Simulation summary

Formula & System & Method & Remark & Harmonic wavenumber (intensity-weighted mean) [cm-1] \\
\hline
Q³ α-cristobalite SiO2(101) surface (4.9 SiOH nm⁻²) & band of the O-H stretch of weakly hydrogen-bonded OH bonded to Si (the higher in wavenumber of 2 such; 3 modes per cell) at the reacting site before the step O-H* + SiMe3Cl → O-SiMe2Cl* + CH4, computational cell 1.6 nm² in area & DFT-PBEsol & such values missed their lab check in r2SCAN+rVV10 & 3588 \\